{"formula": "α-cristobalite SiO2 (101) with silanol number α_OH = 4.9 nm⁻² (single silanols)", "case": "surface O atom (bonded to H and Si, and to Hf of the adsorbate; donating an H bond to O; level with the adsorbate-free surface's top heavy atom) beside the adsorbed product of the step O-HfCl3* + H2 → O-HfHCl2* + HCl (earlier: HfCl4 binds at O-H and loses Cl as HCl), coverage = 0.61/nm2", "xc": "PBEsol ΔSCF on r2SCAN+rVV10 geometries", "remark": "its lab check passed, but had no case like this; the product may have lower forms", "O 1s XPS binding energy referred to the vacuum level of the surface before adsorption and calibrated to a single measured peak [eV]": 539.27, "ΔBE(O 1s) vs. the substrate peak [eV]": 1.33}
{"formula": "(-111)-oriented monoclinic HfO2 after surface hydroxylation (2.3 × 10¹⁴ terminal and 2.3 × 10¹⁴ bridging OH groups/cm²)", "case": "surface O atom (bonded to H and 2 Hf, and to Hf of the adsorbate; 0.5 Å below the adsorbate-free surface's top heavy atom) beside reacted HfI4 (split into HfI3 (on Hf and O) and I (on Hf)), coverage = 0.76/nm2", "xc": "r2SCAN ΔSCF on r2SCAN+rVV10 geometries", "remark": "its lab check passed, but had no case like this; other products may be lower", "O 1s XPS binding energy referred to the vacuum level of the surface before adsorption and calibrated to a single measured peak [eV]": 537.44, "ΔBE(O 1s) vs. the substrate peak [eV]": 2.23, "initial-state term of ΔE_B(O 1s) relative to the substrate line [eV]": 1.50, "relaxation contribution to the O 1s chemical shift with respect to the substrate peak [eV]": 0.73}